[RPBE on rescaled rev-vdW-DF2 geometries] Ru-for-Ti substitution at one site 2.2 Å below the TiN(100) surface (remark: the same calculation in rev-vdW-DF2 missed its lab check on pure metals): ΔE_sub (Ru from Ru(s), Ti to Ti(s)) = 4.60 eV, E_seg (vs. equivalent site 4.2 Å deep, negative when this site is preferred) = -0.49 eV
[HSE06 on r2SCAN geometries] additional silver atom in the amorphous HfSiO₄ matrix, charge state q = +2, electron chemical potential at midgap, average over the cells' most stable sites (remark: not checked against measurements; a learned potential made the glass): solution energy with a gas-phase Ag atom as reference = 0.44 eV
[LAK on r2SCAN geometries] a-InGaZnO (In:Ga:Zn = 3:1:2), O atom (bonded to 2 In, 1 Ga and 1 Zn; 3.72 Å from the defect) at interstitial H (charge +1; as a hydroxyl; nearest metals Zn at 2.4 Å, In at 2.5 Å, Zn at 2.7 Å, In at 2.8 Å and Ga at 2.8 Å) (remark: such values missed their lab check; a learned potential made the glass): C_Q (e²qQ/h) of ¹⁷O = 4.21 MHz
[HSE06 hybrid DFT] beta-gallium sesquioxide (C2/m, #12), P_O, O site surrounded by 3 Ga atoms averaging 1.91 Å away, m_tot(q = +1) = 0 μB, m_tot(q = 0) = 1 μB, q = +1 not in its ground-state configuration (remark: a lower electronic state was found; one charge is never the lowest (negative U); one vibration describes it poorly; from an extrapolated curve; such barriers missed their lab check, and real ones can be far lower): classical activation energy for electron capture at charge +1, from the CC diagram = 0.36 eV, Marcus electron-capture barrier, q = +1 = 0.16 eV